According to r2SCAN, Pd$_{2}$Ag$_{5}$Au$_{2}$ [#2] has a modulus of elasticity in shear of 37 GPa and a Young's modulus (Y) of 100 GPa.
According to r²SCAN+rVV10, tetraindium tritelluride [#58] has a modulus of elasticity in shear of 18 GPa and a Young's modulus (Y) of 44 GPa.
At the r2SCAN level, TiV$_{2}$N [#129] shows a modulus of elasticity in shear of 94 GPa and a Young's modulus (Y) of 245 GPa.
At the r2SCAN level, Mg$_{2}$PdAg [#123] shows a modulus of elasticity in shear of 31 GPa and a Young's modulus (Y) of 84 GPa.
According to r²SCAN+rVV10, rhombohedral SbSiTe3 [R-3] has a modulus of elasticity in shear of 14 GPa and a Young's modulus (Y) of 34.5 GPa.
At the r2SCAN level, La$_{2}$IrGe$_{3}$ [#191] shows a modulus of elasticity in shear of 54 GPa and a Young's modulus (Y) of 135 GPa.
At the r2SCAN level, ZrCuSn [Pnma] shows a modulus of elasticity in shear of 57 GPa and a Young's modulus (Y) of 149 GPa.
According to r2SCAN, YNiIn2 [Cmcm] has a modulus of elasticity in shear of 47 GPa and a Young's modulus (Y) of 119 GPa.
At the r²SCAN+rVV10 level, AlSiCN [#156] shows a modulus of elasticity in shear of 157 GPa and a Young's modulus (Y) of 380 GPa.
At the r2SCAN level, KLiF$_{2}$ [#15] shows a modulus of elasticity in shear of 16 GPa and a Young's modulus (Y) of 42 GPa.
At the r2SCAN level, Zr$_{2}$VC$_{3}$ [#71] shows a modulus of elasticity in shear of 175 GPa and a Young's modulus (Y) of 424 GPa.
According to r2SCAN, Mg$_{2}$Cd$_{3}$TeS$_{4}$ [#119] has a modulus of elasticity in shear of 17 GPa and a Young's modulus (Y) of 46 GPa.
According to r2SCAN, MgCl$_{6}$ [#2] has a modulus of elasticity in shear of 6 GPa and a Young's modulus (Y) of 15 GPa.
According to r2SCAN, Hf$_{3}$FeCo$_{8}$ [#160] has a modulus of elasticity in shear of 78 GPa and a Young's modulus (Y) of 204 GPa.
At the r2SCAN level, Zr$_{2}$CdZn$_{2}$ [#127] shows a modulus of elasticity in shear of 55 GPa and a Young's modulus (Y) of 141 GPa.
According to r²SCAN+rVV10, GdHfF$_{7}$ [#4] has a modulus of elasticity in shear of 30 GPa and a Young's modulus (Y) of 69 GPa.
Experiment gives LaPdBi (F-43m) a Young's modulus of 83 GPa (half-Heusler, polycrystal, spark plasma sintered, PEM). At the r²SCAN+rVV10 level, LaPdBi [#216] shows a modulus of elasticity in shear of 36 GPa and a Young's modulus (Y) of 95 GPa.
At the r2SCAN level, Nb$_{2}$Mn [#139] shows a modulus of elasticity in shear of 75 GPa and a Young's modulus (Y) of 202 GPa.
According to r2SCAN, Fe$_{3}$Ir$_{2}$ [#139] has a modulus of elasticity in shear of 92 GPa and a Young's modulus (Y) of 243 GPa.
At the PBEsol level, inverse Heusler Fe2CoSi [F-43m] shows a modulus of elasticity in shear of 104 GPa and a Young's modulus (Y) of 274 GPa.
According to r2SCAN, LaPS [#62] has a modulus of elasticity in shear of 44 GPa and a Young's modulus (Y) of 109 GPa.
According to r²SCAN+D4, maldonite (Au$_{2}$Bi) has a modulus of elasticity in shear of 26 GPa and a Young's modulus (Y) of 71 GPa.
At the r2SCAN level, MgTi$_{5}$N$_{6}$ [#12] shows a modulus of elasticity in shear of 201 GPa and a Young's modulus (Y) of 484 GPa.
At the r2SCAN level, Nd$_{6}$RuO$_{12}$ [#148] shows a modulus of elasticity in shear of 59 GPa and a Young's modulus (Y) of 156 GPa.
According to r2SCAN, Al$_{4}$GeO$_{8}$ [#12] has a modulus of elasticity in shear of 109 GPa and a Young's modulus (Y) of 276 GPa.
According to r²SCAN+U, Ca$_{2}$FeRhO$_{6}$ [#14] has a modulus of elasticity in shear of 81 GPa and a Young's modulus (Y) of 209 GPa.
According to r²SCAN+rVV10, ErNbN$_{2}$ [#194] has a modulus of elasticity in shear of 182 GPa and a Young's modulus (Y) of 444 GPa.
According to r2SCAN, aluminum sulfide [#167] has a modulus of elasticity in shear of 60 GPa and a Young's modulus (Y) of 151 GPa.
According to r²SCAN+rVV10, Ca$_{3}$PBr$_{3}$ [#221] has a modulus of elasticity in shear of 28 GPa and a Young's modulus (Y) of 68 GPa.
At the r2SCAN level, TiCoPt$_{2}$ [#123] shows a modulus of elasticity in shear of 126 GPa and a Young's modulus (Y) of 319 GPa.
At the r²SCAN+rVV10 level, rubidium tetrathiomolybdate [#62] shows a modulus of elasticity in shear of 11 GPa and a Young's modulus (Y) of 27 GPa.
According to r2SCAN, Y$_{3}$Pt [#62] (spin-restricted) has a modulus of elasticity in shear of 16.3 GPa and a Young's modulus (Y) of 44.7 GPa.